An In atom (bonded to 6 O; 3.58 Å from the defect) at an O vacancy holding one H (charge -1; as H on metal; the missing O was bonded to 3 In and 1 Ga; nearest metals Ga at 1.7 Å, In at 1.9 Å, In at 2.4 Å, In at 2.5 Å and In at 3.6 Å) in amorphous ternary oxide containing indium and gallium in a mole ratio of 3 to 1 was studied in HSE06 on r2SCAN geometries (remark: such values missed their lab check, which had only other elements; a learned potential made the glass; it may ionize in a larger cell; metals trap two of the electrons, and in HSE06 such forms are almost never as stable as charge +1), where its ¹¹⁵In C_Q equals -152 MHz. Within RPBE//rev-vdW-DF2, the reaction TiCp(NH)Cl3* → Ti(HCl)CpNCl2* on N/Ti-terminated TiN(100) (remark: this method puts whole depositions too far uphill) is found to have a ΔE_rxn (species adsorbed separately) of 2.28 eV. Within HSE06 on r2SCAN geometries, an In atom (bonded to 5 O at 2.07 to 2.15 Å) (the lower in coupling of 2 such) in amorphous ternary oxide containing indium and zinc in a mole ratio of 5 to 1 (defect-free, melt-quenched sample 4) (remark: such values missed their lab check, which had only other elements; a learned potential made the glass) is found to have a ¹¹⁵In C_Q of -108 MHz. Within DFT (r2SCAN), an O atom (bonded to 2 In, 1 Ga and 1 Zn at 1.99 to 2.29 Å) in amorphous indium gallium zinc oxide with an atomic ratio of In:Ga:Zn = 1:2:1 (defect-free, melt-quenched sample 7) (remark: such values missed their lab check; a learned potential made the glass) is found to have a C_Q(¹⁷O) of -2.67 MHz and a η (EFG) of 0.84.